monoclinic Cr2NiO7 (#4) by r2SCAN+U+rVV10 => formation energy from the elements -1.48 eV per atom
tetragonal CuMn3PbPd5 (#123) by r2SCAN => formation energy from the elements -0.39 eV per atom
tetragonal CuLi2NdOSe2 (#129) by r2SCAN+rVV10 => formation energy from the elements -1.80 eV per atom
rhombohedral CaMg3NO4Sc (#160) by r2SCAN => formation energy from the elements -2.76 eV per atom
hexagonal AsB (#186) by r2SCAN+rVV10 => formation energy from the elements -0.11 eV per atom
SrScIr (P4/nmm) by r2SCAN => formation energy from the elements -0.64 eV per atom
anti-Ruddlesden-Popper OP2Sr4 by r2SCAN => formation energy from the elements -1.78 eV per atom
tetragonal AlCrS4Zn (#91) by r2SCAN => formation energy from the elements -1.14 eV per atom
hexagonal Mg3Pb3Sc2 (#193) by r2SCAN => formation energy from the elements -0.32 eV per atom
trigonal La2NdO4 (#156) by r2SCAN => formation energy from the elements -3.32 eV per atom
orthorhombic CsHO (#52) by HSE06 => formation energy from the elements -1.25 eV per atom; vs expt.: CsHO (Cmcm): formation enthalpy = -97.2 kcal/mol (298 K)
monoclinic Ge2Si2Sn (#5) by r2SCAN+rVV10 => formation energy from the elements 0.05 eV per atom
triclinic ClN47W24 (#1) by r2SCANh => formation energy from the elements -0.24 eV per atom
NaLiTiCl6 (R-3) by r2SCAN+rVV10 => formation energy from the elements -1.99 eV per atom
orthorhombic RhSiSm2 (#38) by r2SCAN => formation energy from the elements -0.84 eV per atom
trigonal B4FMgSc3 (#156) by r2SCAN => formation energy from the elements -1.19 eV per atom
MgZn3 (P63/mmc) by r2SCAN+rVV10 => formation energy from the elements -0.05 eV per atom
triclinic As7AtNd8O32 (#1) by r2SCAN => formation energy from the elements -2.45 eV per atom
monoclinic AlLi4N6SiSr2Y (#8) by r2SCAN => formation energy from the elements -1.12 eV per atom
tetragonal BiSn2Sr (#123) by r2SCAN+rVV10 => formation energy from the elements -0.44 eV per atom
monoclinic AsGaOsPdTe2 (#14) by r2SCAN+rVV10 => formation energy from the elements -0.32 eV per atom
CaZn2N2 (P-3m1) by HSE06 => formation energy from the elements -0.40 eV per atom
hexagonal GaPtZr (#189) by r2SCAN => formation energy from the elements -1.07 eV per atom
Ba3MgAs2F2 (P-1) by r2SCAN => formation energy from the elements -2.30 eV per atom
half-Heusler AsIrZr by r2SCAN => formation energy from the elements -1.07 eV per atom
hexagonal NbSe2 (#194) by r2SCAN+rVV10 => formation energy from the elements -0.99 eV per atom
monoclinic FO2V (#14) by r2SCAN+rVV10 => formation energy from the elements -2.66 eV per atom
Bi2SnS4 (R-3m) by r2SCAN => formation energy from the elements -0.40 eV per atom
triclinic Ba3Nb32O56Zn (#1) by r2SCAN => formation energy from the elements -2.72 eV per atom
Ba3ScRuAsO4 (P4/nmm) by r2SCAN+rVV10 => formation energy from the elements -2.66 eV per atom
Zn2GaMo3O8 (P43212) by r2SCAN+U => formation energy from the elements -1.93 eV per atom
Na8Au2Te5Cl30 (P-1) by r2SCAN+rVV10 => formation energy from the elements -1.21 eV per atom